Computed values

crystal, symmetry, case, functional, remark, result
a single Ti adatom on Cu(110) under 3% of biaxial compression, -, -, transition-state theory on PBEsol with r2SCAN+rVV10's prefactor, "not checked against measurements; the adatom is metastable, as it's lower once it enters or rearranges the surface", single-path hopping rate in the most favourable direction at 25 °C 1.2e+11 s⁻¹
reaction NiCp(NO)* + H* → Ni(NO)* + CpH* on Ni/Si-terminated NiSi(111) precovered with 2.6 H per nm², -, surface cell area 1.16 nm², rev-vdW-DF2, "this method missed its lab check on clean surfaces' barriers; the layer rearranges into a higher form than its reference, and a lower one may exist; a lower path, on which other bonds change too, may exist; only an estimate, as no saddle converged; further bonds break past the saddle", E_act vs. separately adsorbed reactants 1.98 eV
a-InGaZnO (In:Ga:Zn = 5:1:6), -, "O atom (bonded to 1 In, 1 Ga and 1 Zn; to 1 In, 1 Ga and 2 Zn without the defect; 3.62 Å from the defect) at interstitial H (charge +1; as a hydroxyl; nearest metals Zn at 2.4 Å, Zn at 2.4 Å, In at 2.6 Å, Ga at 2.7 Å and In at 2.9 Å)", LAK on r2SCAN geometries, "such values missed their lab check; a learned potential made the glass; the sign means little, as η is near 1", ¹⁷O quadrupolar coupling constant C_Q 3.17 MHz
Ge, Fd-3m, "ordered substitutional alloy with Ti occupying 1/16 of the Ge sites, F-43m Ge15Ti cell, zero net charge, (111)[11-2] shear deformation with all other strains free to relax", DFT (r2SCAN), -, strain energy at 21% shear strain 90.7 meV atom⁻¹; strain energy at 24.5% shear strain 116.1 meV atom⁻¹; strain energy at 26.2% shear strain 128.8 meV atom⁻¹